First-principles data

Calculations on Si2 Sn3 Y2 [C2/m] with HSE yield a minimum optical phonon frequency ω_min at the Γ point (imaginary modes negative) of 54.06 1/cm.

With PET-OMat-S (machine-learned potential), we obtain for IrNiCu2 [C2/m] a minimum optical phonon frequency ω_min at the Γ point (imaginary modes negative) of 106.3 1/cm.